Calculated properties

Zn2CdSe3 (space group P3m1), at a pressure of 1.5 GPa
functional: r²SCAN+rVV10
calculated band gap: 1.37 eV

Zn4MgSe5 (space group I-4)
functional: SevenNet-l3i5 (machine-learned potential)
volume: 24.3 Å³/atom